| Formula | Case | Functional | Remark | Vertical level above valence band of Al0.25Ga0.75N (charge 0 to -1) [eV] | Relaxation energy after the vertical transition (charge 0 to -1) [eV] | Vertical level above valence band of Al0.25Ga0.75N (charge -1 to 0) [eV] | Relaxation energy after the vertical transition (charge -1 to 0) [eV] | Mass-weighted displacement ΔQ between the charge states (0/-1) [amu^½ Å] |
|---|---|---|---|---|---|---|---|---|
| near-interfacial aluminum vacancy in the Al2O3/Al0.25Ga0.75N(0001) system | 3.4 Å into Al0.25Ga0.75N from interface 1, Ga-polarity (0001) face of Al0.25Ga0.75N touching Al2O3, 4 bonds to N | HSE | one site in one model; this method missed its lab check | 2.09 | 0.70 | 0.77 | 0.62 | 2.3 |